Formula; Space group; Method; Result
Tl3TbBi2Te6; No. 12; r2SCAN+rVV10; distance to the next valence band 0.75 eV
C12H6N4O2S2; No. 14; r2SCAN+rVV10 shifted to the HSE06 gap; "refractive index at 589 nm (at 33° from a) 1.60; refractive index at 589 nm (at 39° from c) 2.18; refractive index at 589 nm (along b) 2.66"
CdC10N2H8Br2; Cmmm; r2SCAN+rVV10 shifted to the HSE06 gap; "refractive index at 589 nm (along a) 2.08; refractive index at 589 nm (along b) 2.00; refractive index at 589 nm (along c) 1.67"
C5H5O3N; No. 2; r2SCAN+rVV10; formation energy -0.4 eV/atom
NaLiCuH3; No. 11; r2SCAN + SOC; r2SCAN gap with the coupling 2.34 eV
fergusonite-type EuTaO4; -; r²SCAN; "elastic constant (C11) 264 GPa; elastic constant (C12) 76.2 GPa; elastic constant (C13) 130 GPa; elastic constant (C22) 219 GPa; elastic constant (C23) 96.4 GPa; elastic constant (C33) 271 GPa"
Ti7Nb3; No. 71; r²SCAN; net magnetic moment 0.1 μB/atom
Y6Ru5Pd; No. 71; r²SCAN; "permittivity at 633 nm (ε1) -3.2; permittivity at 633 nm (ε2) 12"
double perovskite Ba2LuOsO6; -; r²SCAN; distance to the next valence band of its spin 0.30 eV
ScNiZn3; No. 221; r²SCAN; "shear modulus 55.8 GPa; Young's modulus 143 GPa; Poisson ratio 0.28; density 6.71 g/cm³; hydrostatic bulk modulus 109 GPa; universal anisotropy index 0.91"
Cs2KV3F12; No. 2; r2SCAN+U; "elastic constant (C45) 4.0 GPa; elastic constant (C46) 0.4 GPa; elastic constant (C56) 2.2 GPa"
Tl2CeAg2S4; No. 12; HSE06; calculated band gap 1.6 eV